Calculated properties

| Compound | System | Theory | Remark | Result |
|---|---|---|---|---|
| SnMe4 adsorbed on α-cristobalite SiO2(101) with 4.9 single silanols per nm² | molecularly adsorbed at 0.61 per nm² | HSE06-D3//r2SCAN+rVV10 | the same calculation in r2SCAN+rVV10 missed its lab check | adsorption energy (negative if bound) -0.56 eV |
| gas-phase reaction Al(CH3CH(CH2)CH3)2Cp → Al(CH3CH(CH2)CH3)Cp + CH3CH(CH2)CH3 | - | RPBE//PBE0-D3(BJ) | not checked against measurements | reaction enthalpy at 298 K 239.7 kJ/mol |
| antiparallel bilayer of MoS2 sliding from AbA BaB to AbA CbC stacking | stacking order: bottom → top, anions: uppercase | r2SCAN+rVV10 | not checked against measurements | interlayer binding energy (in AbA BaB stacking) 21.71 meV/Å²; sliding barrier (out of AbA BaB stacking) 20.84 meV per unit cell; sliding barrier per area (out of AbA BaB stacking) 2.393 meV/Å²; sliding barrier (out of AbA CbC stacking) 5.71 meV per unit cell; peak interlayer shear stress (out of AbA BaB stacking) 547 MPa |
| vacant O site near the boundary between non-crystalline SiO2 and non-crystalline InGaZnO4 | 2.2 Å into the amorphous InGaZnO4 from interface 1, total charge 0, reaction: the O vacancy + H2 → 2 H on its cations | RPBE + transition-state theory with a kT/h prefactor | one path at one site in one model; may include a change elsewhere in the stack; not checked against measurements | log10 of the zero-point-corrected forward rate per second (at 125 °C) 5.5; log10 of the zero-point-corrected forward rate per second (at 400 °C) 8.7; log10 of the zero-point-corrected reverse rate per second (at 125 °C) 5.9; log10 of the zero-point-corrected reverse rate per second (at 400 °C) 9.0 |
| gaseous Zr(NH2)⁻ | triplet, anion of: amidozirconium | ωB97X-D3(BJ) | - | harmonic wavenumber (mode 1 of 6 in ascending order) 227 cm-1; harmonic wavenumber (mode 2 of 6 in ascending order) 410 cm-1; harmonic wavenumber (mode 3 of 6 in ascending order) 527 cm-1; harmonic wavenumber (mode 4 of 6 in ascending order) 1539 cm-1; harmonic wavenumber (mode 5 of 6 in ascending order) 3485 cm-1; harmonic wavenumber (mode 6 of 6 in ascending order) 3571 cm-1 |
| gaseous GaMe2(CH2SiMe3) | name: dimethyl(trimethylsilylmethyl)gallium | ωB97M-V//ωB97X-D3(BJ) | - | C 2p share of the orbital emptied by vertical ionization 78 %; Ga 4p share of the orbital emptied by vertical ionization 8 %; H 1s share of the orbital emptied by vertical ionization 5 %; root-mean-square radius of the orbital emptied by vertical ionization 2.2 Å |
| pair of neutral C and Cu atoms in vacuum | energies in the center-of-mass system, classical scattering by the repulsive branch of the lowest state identified | scalar-relativistic CCSD(T) | not checked against measurements | momentum-transfer cross section (at 100 eV) 1.87 Å²; momentum-transfer cross section (at 300 eV) 1.08 Å²; momentum-transfer cross section (at 1000 eV) 0.519 Å²; momentum-transfer cross section (at 3000 eV) 0.214 Å² |
| gaseous AlH(nBu) | name: butylhydridoaluminium | r2SCAN-D4//ωB97X-D3(BJ) | - | adiabatic ionization energy 6.04 eV |
| elemental silicon | B–vacancy pair (BSi–VSi), charge -1, spin 1, about C3v symmetry, nucleus: Si with 4 Si at 2.36 to 2.37 Å, 3.97 Å from the atom with the most spin, mean of 3 alike | PBEsol on HSE06 geometries | - | net spin on the atom (in its Voronoi cell) 0.027 electrons |
| model native oxide of Mo: a-MoO3, 4.1 OH nm⁻² | reaction Si(nPr)(OMe)3 → Si(nPr)(OMe)2* + OMe* (Si(nPr)(OMe)3 = trimethoxy(propyl)silane), 1.46 nm² periodic slab, gas held at 10 Pa | transition-state theory on r2SCAN+rVV10 | this method missed its lab check on sticking probabilities; from a constrained structure, not a true saddle; one patch of a glass that a learned potential made; the product can fall back, so it assumes a further step that takes 1 s; with estimated vibrations | log10 of the net rate per site in s⁻¹, ignoring competing reactions (150 °C) -0.6; log10 of the net rate per site in s⁻¹, ignoring competing reactions (250 °C) -3.6; log10 of the net rate per site in s⁻¹, ignoring competing reactions (350 °C) -5.6; log10 of the net rate per site in s⁻¹, ignoring competing reactions (450 °C) -7.1 |
| substitutional Ru on the Ni site 0.7 Å below the Ni-terminated δ-Ni2Si(100) surface | c > a > b cell setting | r2SCAN+rVV10 on rescaled rev-vdW-DF2 geometries | the same calculation in rev-vdW-DF2 missed its lab check on pure metals | segregation energy (from the like site 3.8 Å deep, negative if this site is favored) 0.33 eV |
| gas-phase ion-pair formation e⁻ + SH(NEt2) → S(NEt2)⁺ + H⁻ + e⁻ | - | ωB97M-V//ωB97X-D3(BJ) | not checked against measurements | thermochemical threshold energy at 0 K 9.57 eV |